Crystal, Symmetry, Functional, Mixing energy relative to KLuSe2 and KLuS2 in the P-3m1 structure [meV atom⁻¹]
K3Lu3Se2S4, C2/m, mBEEF, 6.386